DFT results

With r2SCAN+SOC, we obtain for the SrRhAs(11-20) surface (P63/mmc) (8.3 Å film) an average DOS within approximately ±0.2 eV of the Fermi level of 0.633 states/eV per atom.

Calculations on the (110) surface of NpCl4 (I41/amd) (11.6 Å film) with PBEsol (remark: doubtful) yield an average DOS within approximately ±0.2 eV of the Fermi level of 1.391 states/eV per atom and a spin polarization near the Fermi level of 100 %.

With r2SCAN, we obtain for the Ca4RhAu3(10-10) surface (R-3m) (5.7 Å film) (remark: doubtful) an average DOS within approximately ±0.2 eV of the Fermi level of 0.424 states/eV per atom.

With vdW-DF-cx, we obtain for Y4ScS4 (I4/m) an average DOS within approximately ±0.2 eV of the Fermi level of 0.639 states/eV per atom.

Calculations on the (110) surface of NbNiAl2 (P4/mmm) (4.0 Å film) with BLYP (remark: doubtful) yield an average DOS within approximately ±0.2 eV of the Fermi level of 0.547 states/eV per atom.

With OFR2, we obtain for the La2PdAl2(110) surface (C2/m) (8.4 Å film) an average DOS within approximately ±0.2 eV of the Fermi level of 0.817 states/eV per atom.

Calculations on the Ca3Zn2Si4(010) surface (C2/m) (6.1 Å film) with HSE12s (remark: doubtful: the cell's symmetry or starting geometry may have kept it from a lower structure) yield an average DOS within approximately ±0.2 eV of the Fermi level of 0.301 states/eV per atom.

With r2SCAN, we obtain for the HfPdIn(10-10) surface (P-62m) (13.1 Å film) an average DOS within approximately ±0.2 eV of the Fermi level of 0.604 states/eV per atom.

Calculations on a sheet of MoReS2Se2 (Pm) (2 layers) with rev-vdW-DF2 yield an average DOS within approximately ±0.2 eV of the Fermi level of 0.478 states/eV per atom.

Calculations on the (101) surface of Sc3GeN (P4/mbm) (7.1 Å film) with PBEsol yield an average DOS within approximately ±0.2 eV of the Fermi level of 0.820 states/eV per atom.

Calculations on CaNi2SiAs (I4mm) with PBEsol yield an average DOS within approximately ±0.2 eV of the Fermi level of 0.624 states/eV per atom, a Hill-averaged shear modulus G_H of 56.95 GPa, a VRH-averaged elastic modulus E of 146.0 GPa, an elastic modulus C11 of 202.8 GPa, an elastic modulus C12 of 47.05 GPa and an elastic modulus C13 of 79.58 GPa.

Calculations on a (110) film of YScIrZn (about 10 Å thick) with PBEsol yield an average DOS within approximately ±0.2 eV of the Fermi level of 0.806 states/eV per atom.

With HSE06, we obtain for the (110) surface of Ni4Cu5 (I4/mmm) (10.5 Å film) (remark: doubtful: the cells may be in different spin or electronic states, so their differences needn't come from the stated change) an average DOS within approximately ±0.2 eV of the Fermi level of 0.293 states/eV per atom, a spin polarization near the Fermi level of -6.69 % and a maximum atom-resolved spin moment of 1.043 Bohr magnetons.

Calculations on Ba2NbO4 (I4/mmm) with optPBE-vdW yield an average DOS within approximately ±0.2 eV of the Fermi level of 0.410 states/eV per atom.

With HSE03+SOC, we obtain for La3ZnIn2 (P4/mmm) an average DOS within approximately ±0.2 eV of the Fermi level of 0.659 states/eV per atom.

With PBEsol, we obtain for the (100) surface of Ca2Ir2Ga (Immm) (4.0 Å film) an average DOS within approximately ±0.2 eV of the Fermi level of 0.844 states/eV per atom.

Calculations on Pt2Au (I4/mmm) with LDA (VWN) yield an average DOS within approximately ±0.2 eV of the Fermi level of 1.309 states/eV per atom and a mean Fermi velocity ⟨v_F⟩ of 3.500 10⁵ m/s.

Calculations on the DyNi2Ge2(100) surface (I4/mmm) (4.0 Å film) with r2SCAN yield an average DOS within approximately ±0.2 eV of the Fermi level of 1.033 states/eV per atom, a spin polarization near the Fermi level of -40.00 % and a maximum atom-resolved spin moment of 4.614 Bohr magnetons.

Calculations on Ta8Ni (I4/mmm) with PBEsol yield an average DOS within approximately ±0.2 eV of the Fermi level of 0.868 states/eV per atom.

Calculations on the ScAu2Zn(110) surface (Fm-3m) (6.9 Å film) with PBEsol yield an average DOS within approximately ±0.2 eV of the Fermi level of 0.468 states/eV per atom.

With MVS, we obtain for the Ta3V(110) surface (Fm-3m) (9.1 Å film) an average DOS within approximately ±0.2 eV of the Fermi level of 1.274 states/eV per atom.

With AM05, we obtain for the Ge4C(110) surface (C2/m) (3.6 Å film) an average DOS within approximately ±0.2 eV of the Fermi level of 0.193 states/eV per atom.

With EV93, we obtain for PtCu2 (P-3m1) an average DOS within approximately ±0.2 eV of the Fermi level of 0.372 states/eV per atom.

With HSE06, we obtain for a (110) thin film of SrLa4Ag5 (about 8 Å thick, with Au for the outermost Ag) an average DOS within approximately ±0.2 eV of the Fermi level of 0.711 states/eV per atom.